## BaBON (P21/c)
DFT-r2SCAN results
B–O nearest-neighbor distance: 1.40 angstrom
B–N nearest-neighbor distance: 1.46 angstrom
Ba–O nearest-neighbor distance: 2.60 angstrom
Ba–N nearest-neighbor distance: 2.67 angstrom

## IrZn (C2/m, No. 12)
DFT-r2SCAN results
Ir–Zn nearest-neighbor distance: 2.60 angstrom

## La3Ge2Si2 (C2/m, No. 12)
DFT-r2SCAN results
Ge–Si nearest-neighbor distance: 2.41 angstrom
La–Ge nearest-neighbor distance: 3.09 angstrom
La–Si nearest-neighbor distance: 3.13 angstrom

## BaNi2Sn (Pmmn, No. 59)
DFT-r2SCAN results
Ni–Sn nearest-neighbor distance: 2.56 angstrom
Ba–Ni nearest-neighbor distance: 3.05 angstrom

## La3Co4Ge4 (I-43m, No. 217)
DFT-r2SCAN results
Co–Ge nearest-neighbor distance: 2.36 angstrom
La–Ge nearest-neighbor distance: 3.05 angstrom

## C12H14CoN4O6 (P-1, No. 2)
r²SCAN+rVV10 results
O–H nearest-neighbor distance: 0.98 angstrom
C–H nearest-neighbor distance: 1.08 angstrom
C–O nearest-neighbor distance: 1.24 angstrom
C–N nearest-neighbor distance: 1.33 angstrom
Co–N nearest-neighbor distance: 2.07 angstrom

## Sr3FeScO6 (R-3c, No. 167)
r²SCAN+U results
Fe–O nearest-neighbor distance: 2.04 angstrom
Sc–O nearest-neighbor distance: 2.15 angstrom
Sr–O nearest-neighbor distance: 2.48 angstrom

## double perovskite Ca2AlTaO6
DFT-r2SCAN results
Al–O nearest-neighbor distance: 1.91 angstrom
Ta–O nearest-neighbor distance: 1.98 angstrom
Ca–O nearest-neighbor distance: 2.35 angstrom

## RbLiSb2Se4 (Cmcm, No. 63)
r²SCAN+rVV10 results
Li–Se nearest-neighbor distance: 2.43 angstrom
Sb–Se nearest-neighbor distance: 2.85 angstrom
Rb–Se nearest-neighbor distance: 3.32 angstrom

## Sr2Pd2Pb (C2/c, No. 15)
DFT-r2SCAN results
distance between nearest palladium atoms: 2.73 angstrom
Pd–Pb nearest-neighbor distance: 2.81 angstrom
Sr–Pd nearest-neighbor distance: 3.20 angstrom

## La2CuGe6 (Amm2, No. 38)
DFT-r2SCAN results
Cu–Ge nearest-neighbor distance: 2.41 angstrom
distance between nearest germanium atoms: 2.45 angstrom
La–Ge nearest-neighbor distance: 3.14 angstrom

## BaNdNpO6 (P-31c)
DFT-r2SCAN results
Np–O nearest-neighbor distance: 2.02 angstrom
Nd–O nearest-neighbor distance: 2.37 angstrom
Ba–O nearest-neighbor distance: 2.73 angstrom

## K3YU2S6 (C2/m, No. 12)
r²SCAN+rVV10 results
Y–S nearest-neighbor distance: 2.77 angstrom
U–S nearest-neighbor distance: 2.82 angstrom
K–S nearest-neighbor distance: 3.17 angstrom

## ZrVTe4 (C2/m, No. 12)
r²SCAN+rVV10 results
V–Te nearest-neighbor distance: 2.76 angstrom
Zr–Te nearest-neighbor distance: 2.86 angstrom

## NaHg2Br (Cmcm, No. 63)
r²SCAN+rVV10 results
Na–Br nearest-neighbor distance: 2.93 angstrom
distance between nearest mercury atoms: 2.97 angstrom

## Cs2(C6HO4Cl2)2(C6H2O4Cl2)·6H2O (P-1, No. 2)
r²SCAN+rVV10 results
H–O nearest-neighbor distance: 0.98 angstrom
C–O nearest-neighbor distance: 1.23 angstrom
distance between nearest carbon atoms: 1.37 angstrom
C–Cl nearest-neighbor distance: 1.72 angstrom
Cs–O nearest-neighbor distance: 3.02 angstrom